DFT results

Formula  Case  Functional  Remark  Result
surface dissociation step Ti(NH3)Br3* + * → Ti(NH2)Br3* + H* on N/Ti-terminated TiN(100)  -  rev-vdW-DF2  -  N-H separation at the saddle point for the dissociating bond 1.37 Å; absolute value of the transition-state imaginary frequency, frozen slab 1421 cm^-1; net atomic Bader charges summed over the adsorbate in the transition state -0.41 e; zero-point vibrational energy correction to the forward reaction barrier -0.13 eV
NH3 + O → NH2 + OH reaction with all species adsorbed on Al/Rh-terminated RhAl(110)  -  rev-vdW-DF2  -  N-H separation at the saddle point for the dissociating bond 1.40 Å; H-O bond length in the transition state (forming bond) 1.14 Å; absolute value of the transition-state imaginary frequency, frozen slab 508 cm^-1; net atomic Bader charges summed over the adsorbate in the transition state -1.44 e; zero-point vibrational energy correction to the forward reaction barrier -0.14 eV
dissociation of Ta(NH3)Br5* into Ta(NH2)Br5* and H* on N-terminated ε-TaN(10-11)  -  rev-vdW-DF2  -  N-H separation at the saddle point for the dissociating bond 1.34 Å; absolute value of the transition-state imaginary frequency, frozen slab 1092 cm^-1; net atomic Bader charges summed over the adsorbate in the transition state -0.41 e; zero-point vibrational energy correction to the forward reaction barrier -0.18 eV
reaction NH3* + I* → NH2* + HI* on Ni-terminated δ-Ni2Si(100) (axes b < a < c)  -  rev-vdW-DF2  -  N-H separation at the saddle point for the dissociating bond 1.76 Å; H-I bond length in the transition state (forming bond) 1.72 Å; absolute value of the transition-state imaginary frequency, frozen slab 393 cm^-1; net atomic Bader charges summed over the adsorbate in the transition state -0.52 e; zero-point vibrational energy correction to the forward reaction barrier -0.19 eV
elementary step NHNH* + * → NHN* + H* on Pt(111)  -  rev-vdW-DF2  -  N-H separation at the saddle point for the dissociating bond 1.36 Å; absolute value of the transition-state imaginary frequency, frozen slab 1011 cm^-1; net atomic Bader charges summed over the adsorbate in the transition state -0.15 e; zero-point vibrational energy correction to the forward reaction barrier -0.17 eV
elementary step CHNH2* + * → CHNH* + H* on W(110)  -  rev-vdW-DF2  -  N-H separation at the saddle point for the dissociating bond 1.40 Å; absolute value of the transition-state imaginary frequency, frozen slab 1246 cm^-1; net atomic Bader charges summed over the adsorbate in the transition state -0.96 e; zero-point vibrational energy correction to the forward reaction barrier -0.17 eV
step NH3* + F* → NH2* + HF* on Mo(110) with a preadsorbed F coverage of 10.7 nm⁻²  slab cell with a surface area of 1.12 nm²  rev-vdW-DF2  the layer has a lower arrangement that the search missed; the layer rearranges into a higher form than its reference, and a lower one may exist  N-H separation at the saddle point for the dissociating bond 1.49 Å; H-F bond length in the transition state (forming bond) 1.07 Å; absolute value of the transition-state imaginary frequency, frozen slab 246 cm^-1; net atomic Bader charges summed over the adsorbate in the transition state -0.50 e; zero-point vibrational energy correction to the forward reaction barrier -0.12 eV
surface dissociation step CNH* + * → CN* + H* on Al/Sc-terminated Al3Sc(111)  -  rev-vdW-DF2  -  N-H separation at the saddle point for the dissociating bond 1.27 Å; absolute value of the transition-state imaginary frequency, frozen slab 927 cm^-1; net atomic Bader charges summed over the adsorbate in the transition state -1.23 e; zero-point vibrational energy correction to the forward reaction barrier -0.18 eV
the reaction CH2CNHC* → CH2CNC* + H* on Co(0001)  -  rev-vdW-DF2  -  N-H separation at the saddle point for the dissociating bond 1.43 Å; absolute value of the transition-state imaginary frequency, frozen slab 1364 cm^-1; net atomic Bader charges summed over the adsorbate in the transition state -0.99 e; zero-point vibrational energy correction to the forward reaction barrier -0.20 eV
elementary step CH3CNHCH* + * → CH3CNCH* + H* on Ir(111)  -  rev-vdW-DF2  -  N-H separation at the saddle point for the dissociating bond 1.48 Å; absolute value of the transition-state imaginary frequency, frozen slab 1120 cm^-1; net atomic Bader charges summed over the adsorbate in the transition state -0.30 e; zero-point vibrational energy correction to the forward reaction barrier -0.24 eV
the reaction CH2NH2* → CH2NH* + H* on Cu(111)  -  rev-vdW-DF2  -  N-H separation at the saddle point for the dissociating bond 1.47 Å; absolute value of the transition-state imaginary frequency, frozen slab 1146 cm^-1; net atomic Bader charges summed over the adsorbate in the transition state 0.21 e; zero-point vibrational energy correction to the forward reaction barrier -0.26 eV
the reaction CH2NH2* → CH2NH* + H* on Ni(111)  -  rev-vdW-DF2  -  N-H separation at the saddle point for the dissociating bond 1.48 Å; absolute value of the transition-state imaginary frequency, frozen slab 1234 cm^-1; net atomic Bader charges summed over the adsorbate in the transition state -0.25 e; zero-point vibrational energy correction to the forward reaction barrier -0.29 eV
surface reaction NH* + O* → OH* + N* on the Rh(111) surface  -  rev-vdW-DF2  -  N-H separation at the saddle point for the dissociating bond 1.29 Å; H-O bond length in the transition state (forming bond) 1.30 Å; absolute value of the transition-state imaginary frequency, frozen slab 1636 cm^-1; net atomic Bader charges summed over the adsorbate in the transition state -1.16 e; zero-point vibrational energy correction to the forward reaction barrier -0.15 eV
NH3 + F → NH2 + HF reaction with all species adsorbed on Co/Si-terminated CoSi(100)  -  rev-vdW-DF2  -  N-H separation at the saddle point for the dissociating bond 1.91 Å; H-F bond length in the transition state (forming bond) 0.96 Å; absolute value of the transition-state imaginary frequency, frozen slab 125 cm^-1; net atomic Bader charges summed over the adsorbate in the transition state -0.70 e; zero-point vibrational energy correction to the forward reaction barrier -0.09 eV
NH3* decomposition to NH2* + H* over Ru(0001) in the presence of coadsorbed ethylcyclopentadienyl (EtCp) at 1.3 nm⁻²  slab cell with a surface area of 1.59 nm²  rev-vdW-DF2  -  N-H separation at the saddle point for the dissociating bond 1.55 Å; absolute value of the transition-state imaginary frequency, frozen slab 1138 cm^-1; net atomic Bader charges summed over the adsorbate in the transition state -0.27 e; zero-point vibrational energy correction to the forward reaction barrier -0.25 eV
NH2* + O* -> NH* + OH* step on the Ru/Si-terminated CsCl-type RuSi(110) slab  -  rev-vdW-DF2  -  N-H separation at the saddle point for the dissociating bond 1.35 Å; H-O bond length in the transition state (forming bond) 1.18 Å; absolute value of the transition-state imaginary frequency, frozen slab 1018 cm^-1; net atomic Bader charges summed over the adsorbate in the transition state -1.93 e; zero-point vibrational energy correction to the forward reaction barrier -0.14 eV
the reaction Hf(NH2)* → Hf(NH)* + H* on Hf/N-terminated HfN(100)  -  rev-vdW-DF2  the program warned about an electronic state; the barrier may be too low, as DFT didn't follow the whole path  N-H separation at the saddle point for the dissociating bond 1.37 Å; absolute value of the transition-state imaginary frequency, frozen slab 1357 cm^-1; net atomic Bader charges summed over the adsorbate in the transition state -0.13 e; zero-point vibrational energy correction to the forward reaction barrier -0.16 eV
surface dissociation step CNH2* + * → CNH* + H* on Ni/Si-terminated NiSi(111)  -  rev-vdW-DF2  -  N-H separation at the saddle point for the dissociating bond 1.56 Å; absolute value of the transition-state imaginary frequency, frozen slab 1066 cm^-1; net atomic Bader charges summed over the adsorbate in the transition state -2.16 e; zero-point vibrational energy correction to the forward reaction barrier -0.22 eV
the reaction NH* → H* + N* on Si-terminated PtSi(011) (axes b < a < c)  -  rev-vdW-DF2  the surface itself rearranges  N-H separation at the saddle point for the dissociating bond 1.64 Å; absolute value of the transition-state imaginary frequency, frozen slab 773 cm^-1; net atomic Bader charges summed over the adsorbate in the transition state -1.57 e; zero-point vibrational energy correction to the forward reaction barrier -0.18 eV
surface reaction MoO(NH)(OH)(ads) → MoO(OH)N(ads) + H(ads) on the Mo/N-terminated (001) plane of β-Mo2N  -  rev-vdW-DF2  -  N-H separation at the saddle point for the dissociating bond 1.41 Å; absolute value of the transition-state imaginary frequency, frozen slab 1252 cm^-1; net atomic Bader charges summed over the adsorbate in the transition state -1.20 e; zero-point vibrational energy correction to the forward reaction barrier -0.16 eV
reaction HN(CH3)2* → N(CH3)2* + H* on Si-terminated tetragonal MoSi2(112) precovered with 2.4 N(CH3)2 per nm²  slab cell with a surface area of 1.24 nm²  rev-vdW-DF2  -  N-H separation at the saddle point for the dissociating bond 1.52 Å; absolute value of the transition-state imaginary frequency, frozen slab 1065 cm^-1; net atomic Bader charges summed over the adsorbate in the transition state -0.66 e; zero-point vibrational energy correction to the forward reaction barrier -0.24 eV
surface reaction CH3NH2_ads → CH3NH_ads + H_ads on C54-type TiSi2(131) terminated by both Si and Ti atoms (axis convention a < b < c)  -  rev-vdW-DF2  -  N-H separation at the saddle point for the dissociating bond 1.52 Å; absolute value of the transition-state imaginary frequency, frozen slab 1062 cm^-1; net atomic Bader charges summed over the adsorbate in the transition state -0.44 e; zero-point vibrational energy correction to the forward reaction barrier -0.23 eV
the reaction NH2* + O* → NH* + OH* on Si-terminated NiSi2(111)  -  rev-vdW-DF2  -  N-H separation at the saddle point for the dissociating bond 1.29 Å; H-O bond length in the transition state (forming bond) 1.24 Å; absolute value of the transition-state imaginary frequency, frozen slab 1113 cm^-1; net atomic Bader charges summed over the adsorbate in the transition state -2.00 e; zero-point vibrational energy correction to the forward reaction barrier -0.08 eV
surface dissociation step CH2CHNH* + * → CH2CHN* + H* on Al/Ni-terminated NiAl(110)  -  rev-vdW-DF2  -  N-H separation at the saddle point for the dissociating bond 1.34 Å; absolute value of the transition-state imaginary frequency, frozen slab 1141 cm^-1; net atomic Bader charges summed over the adsorbate in the transition state -1.09 e; zero-point vibrational energy correction to the forward reaction barrier -0.21 eV